Computed values

AlCrS3 (space group Cmc21) | r2SCAN+rVV10 | mean Bader atomic volume of aluminum: 5.2 Å3 | mean Bader atomic volume of chromium: 9.9 Å3 | mean Bader atomic volume of sulfur: 27.2 Å3